When a Ga atom (bonded to 4 O; 3.39 Å from the defect) at an O vacancy holding one H (charge +1; as H on metal; the missing O was bonded to 1 In and 2 Ga; nearest metals In at 2.0 Å, Ga at 2.7 Å, Ga at 2.9 Å, Zn at 3.2 Å and Zn at 3.3 Å) in low-density amorphous structure of InGaZnO₄ at 4.75 grams per cubic centimetre is calculated with r2SCAN (remark: not checked against measurements; a learned potential made the glass; includes a lasting rearrangement of the glass; without the cell's charged background, about 0.2 eV higher per unit of positive charge; with the core hole its sign may differ), the Ga 1s XPS binding energy shift (initial-state approximation) referenced to the mean of all Ga sites in the defect-free film is -0.08 eV and the initial-state contribution to the Ga 1s binding energy shift, referenced to the same atom with no defect present is 0.08 eV.